Computed values

Q: What does optB88-vdW give for InSb3STe5 (space group Cm, monoclinic)?
A: The computed lowest direct band-gap energy E_dir is 0.460 eV.

Q: What does SCAN give for CdAlF5 (space group Immm, orthorhombic)?
A: The computed lowest direct band-gap energy E_dir is 5.433 eV.

Task: estimate the WC result for Co (space group Fm-3m) (-3% uniaxial strain along [001], other dimensions held).
Answer: magnetic moment 1.58 μB per atom
As measured, unstrained Co (fcc, Fm-3m) has a saturation moment per atom of 1.751 μB (extrapolated from measurements above the hcp-fcc transformation).

Q: What does PET-OMat-S (machine-learned potential) give for HfZrTa6Ge4 (space group Amm2, orthorhombic)?
A: The lowest zone-centre optic mode frequency (negative when imaginary) is 25.88 cm^-1.

Task: estimate the optB88-vdW result for LaPtPb2Si (space group I4mm, tetragonal).
Answer: volume per atom 25.9 Å^3/atom

Q: What does OFR2 give for Y5LiIn4 (space group P4/mmm, tetragonal) (remark: doubtful: it includes the strain energy of another functional's geometry)?
A: The formation enthalpy is -0.45 eV atom⁻¹.

Q: What does HSE06 give for NaMg2AlSeS3 (space group Cm, monoclinic) (+2% (010) biaxial strain, out-of-plane dimension fixed)?
A: The computed lowest direct band-gap energy E_dir is 4.026 eV, the strain-induced change in total energy is 5.769 meV atom⁻¹ and the average in-plane normal stress (+ tensile, − compressive) is 1.988 GPa.

Task: estimate the PET-OMAD-S (machine-learned potential) result for Mg3PbZn2S6 (space group P1, triclinic) (remark: without LO-TO splitting).
Answer: highest phonon wavenumber at q = 0 (without LO–TO splitting) 362 cm^-1